Calculated properties

Mg2IrZn3 [R-3m] by r2SCAN => real part of the relative permittivity at 633 nm 0.49, ε″(633 nm) 20
RbMoH2Cl8 [P-1] by r2SCAN+U+rVV10 => conduction-band mass along the layers 3.0 m_0, electron effective mass for density of states calculations 2.6 m_0, 300 K effective density of conduction-band states N$_C$ 1.1e+20 cm^-3, energy difference from the first conduction band to the next with the same spin 0.11 eV, energy separation to the opposite-spin conduction band minimum 0.79 eV, hole effective mass 6.7 m_0
tetragonal Al$_3$AuBa$_2$Ga$_4$ [P$\bar{4}$m2] by r2SCAN => unscreened Drude plasma energy 4.26 eV, minimum principal-axis bare plasma energy ħω_p,min 2.99 eV, lowest plasmon excitation energy 11.92 eV, solar absorptance of an opaque sample 40 %, VLT (10 nm film) 19 %, hyperbolic bandwidth 0.00 eV
Co5Si3 [P63/mcm] by r2SCAN => maximum ρλ over the transport axes 32.8 ×10⁻¹⁶ Ω m², current spin polarization 60 %
hexagonal Hf$_6$MnSn$_2$ [P$\bar{6}$2m] by r2SCAN => calculated band gap in the presence of spin-orbit coupling 0.00 eV
orthorhombic BeNa$_2$Se$_2$ [Ibam] by r2SCAN => volume per atom 21 Å³ per atom
orthorhombic F$_3$H$_4$MnN perovskite by r2SCAN+U => formation energy from the elements -1.6 eV/atom
rhombohedral HgO$_8$PbTc$_2$ [R$\bar{3}$m] by r2SCAN => electron effective mass for density of states calculations 4.5 m_0, 300 K effective density of conduction-band states N$_C$ 2.4e+20 cm^-3, splitting between the lowest and second-lowest conduction bands 0.00 eV, hole effective mass 2.7 m_0, valence band DOS mass 2.1 m_0, effective valence band density of states (300 K) 7.6e+19 cm^-3
La3CuSnSe7 [P63] by r2SCAN => r²SCAN energy gap without spin-orbit interaction 1.59 eV
rhombohedral Al$_5$Ca$_2$Zn$_{12}$ [R$\bar{3}$m] by r2SCAN => Ca 3d partial density of states at the Fermi level per eV per Ca atom 0.27, Zn 3d partial density of states at the Fermi level per eV per Zn atom 0.008, Al 3p partial density of states at the Fermi level per eV per Al atom 0.19
RbBe2ScCl8 [R-3] by r2SCAN+rVV10 => mean atoms-in-molecules (AIM) basin volume for Rb 27.8 Å3, mean atoms-in-molecules (AIM) basin volume for Be 1.8 Å3, mean atoms-in-molecules (AIM) basin volume for Sc 9.7 Å3, mean atoms-in-molecules (AIM) basin volume for Cl 29.5 Å3
triclinic F$_8$Hg$_2$KPd [P$\bar{1}$] by HSE06 => calculated electronic band gap 3.3 eV
double perovskite Cl$_6$Cs$_2$InNa by r2SCAN+rVV10 => electron effective mass for density of states calculations 0.47 m_0, 300 K effective density of conduction-band states N$_C$ 8e+18 cm^-3, splitting between the lowest and second-lowest conduction bands 3.01 eV, hole effective mass 2.4 m_0, valence band DOS mass 8.6 m_0, effective valence band density of states (300 K) 6.3e+20 cm^-3
orthorhombic InTi [Pnma] by r2SCAN => mean atoms-in-molecules (AIM) basin volume for Ti 14.1 Å3, mean atoms-in-molecules (AIM) basin volume for In 25.0 Å3
orthorhombic Cu$_3$Ni$_3$Zn$_2$ [Pmmm] by r2SCAN => Ni 3d partial density of states at the Fermi level per eV per Ni atom 0.62, Cu 3d partial density of states at the Fermi level per eV per Cu atom 0.074, Zn 3d partial density of states at the Fermi level per eV per Zn atom 0.014
F8Hg2KZn [#2] by r2SCAN => spontaneous magnetization 0.063 T, spin polarisation at the Fermi level -82 %